DFT results

Within r2SCAN+SOC, RhPd<sub>4</sub>Pt<sub>4</sub> (space group No. 8) is found to have a volume of 15 A^3/atom.
Within rVV10, Hf<sub>3</sub>SnSe<sub>6</sub>Te<sub>2</sub> (space group No. 8) is found to have a volume of 28 A^3/atom.
Mg<sub>3</sub>SSe<sub>2</sub> (space group No. 71) was studied in PET-OMat-S (machine-learned potential), where its volume equals 20 A^3/atom.
Sr3CaN2H2 (space group R-3m) was studied in DFT (r2SCAN), where its volume equals 19 A^3/atom.
Sc<sub>2</sub>Zr<sub>3</sub>Co<sub>2</sub> (space group No. 2) was studied in DFT (r2SCAN), where its volume equals 20 A^3/atom.
Within DFT (r2SCAN), Zn<sub>5</sub>S<sub>4</sub>Se (space group No. 119) is found to have a volume of 20 A^3/atom.
Within SevenNet-l3i5 (machine-learned potential), Au<sub>3</sub>O<sub>4</sub> (space group No. 14) is found to have a volume of 15 A^3/atom.
CsInVCl<sub>6</sub> (space group No. 149) was studied in MACE-MPA-0 (machine-learned potential) (remark: not the ground state), where its volume equals 34 A^3/atom.
Within DFT (r2SCAN), Sr2ScAg4Ge3 (space group P-4m2) is found to have a volume of 22 A^3/atom.
TiMoAl<sub>2</sub> (space group No. 44) was studied in DFT (r2SCAN), where its volume equals 16 A^3/atom.
WMoS<sub>2</sub>Te<sub>2</sub> (space group No. 10) was studied in HSE06+D3, where its volume equals 21 A^3/atom.
Within MACE-MPA-0 (machine-learned potential), YWN<sub>2</sub> (space group No. 62) is found to have a volume of 12 A^3/atom.
Ta5W3 (space group Im-3m) was studied in EAM (force field), where its volume equals 17 A^3/atom.
Ba<sub>2</sub>SrAu<sub>6</sub> (space group No. 191) was studied in PET-OMAD-S (machine-learned potential), where its volume equals 26 A^3/atom.
Within SevenNet-l3i5 (machine-learned potential), MoCo<sub>3</sub>Ni<sub>4</sub> (space group No. 139) is found to have a volume of 11 A^3/atom.
Within PET-OMat-S (machine-learned potential), ZrNb<sub>2</sub>CrC<sub>4</sub> (space group No. 160) is found to have a volume of 11 A^3/atom.
Within PET-OMat-S (machine-learned potential), Y2ZrAs3 (space group I4/mmm) is found to have a volume of 23 A^3/atom.
Y<sub>2</sub>MnSe<sub>3</sub>S (space group No. 166) was studied in PET-OMat-S (machine-learned potential), where its volume equals 27 A^3/atom.
Mg<sub>6</sub>ZnIn<sub>2</sub> (space group No. 189) was studied in PET-OMat-S (machine-learned potential), where its volume equals 22 A^3/atom.
Within PET-OMat-S (machine-learned potential), Pt<sub>5</sub>PdCo<sub>5</sub>Ni (space group No. 8) is found to have a volume of 13 A^3/atom.
Within PET-MAD-S 1.6 (machine-learned potential), CsRbBr<sub>2</sub>F<sub>2</sub> (space group No. 107) is found to have a volume of 29 A^3/atom.
CaMg<sub>5</sub>Y<sub>4</sub> (space group No. 123) was studied in DFT (PBEsol), where its volume equals 27 A^3/atom.
Within DFT (r2SCAN), Cs<sub>2</sub>GeF<sub>2</sub>Br<sub>2</sub>Cl<sub>2</sub> (space group No. 69) is found to have a volume of 30 A^3/atom.
K<sub>2</sub>MoCl<sub>4</sub>Br<sub>2</sub> (space group No. 12) was studied in hybrid DFT (HSE06), where its volume equals 30 A^3/atom.
Mn<sub>3</sub>Ni (space group No. 194) was studied in DFT (r2SCAN), where its volume equals 10 A^3/atom.
Ba2Sr4N3H3 (space group C2/m) was studied in DFT (PBEsol), where its volume equals 20 A^3/atom.
Cs<sub>2</sub>GeCl<sub>4</sub>Br<sub>2</sub> (space group No. 139) was studied in PET-OMAD-S (machine-learned potential), where its volume equals 31 A^3/atom.
AlB2-type ScZn<sub>2</sub> was studied in PET-OMAD-S (machine-learned potential), where its volume equals 17 A^3/atom.
Within PET-OMAD-S (machine-learned potential), AlBPSb (space group P3m1) is found to have a volume of 19 A^3/atom.
LaFeCN (space group P4/nmm) was studied in MACE-MPA-0 (machine-learned potential), where its volume equals 12 A^3/atom.
Within DFT (PBEsol), La<sub>2</sub>GaAl<sub>2</sub>Ge (space group No. 187) is found to have a volume of 23 A^3/atom.
In<sub>4</sub>GaTe<sub>5</sub> (space group No. 71) was studied in PET-MAD-S 1.6 (machine-learned potential), where its volume equals 29 A^3/atom.